Simulation summary

crystal; symmetry; theory; computed energy band gap [eV]
YCu₂Si₂; I4/mmm; LDA; 0.0